- KBiF6 [P-31c, #163]: r2SCAN net moment 0.00 μB per atom
- BaInO2Cl [P-6m2, #187]: r2SCANh net moment 0.00 μB per atom